formula; space group; functional; density of states within about 0.2 eV of the Fermi energy [states/eV per atom]; mean Fermi velocity ⟨v_F⟩ [10⁵ m/s]; DOS spin polarization near E_F [%]; largest single-site spin moment (m_max) [μB]
FePtNi2; Cmmm; LAK; 0.573; 4.297; -55.03; 3.219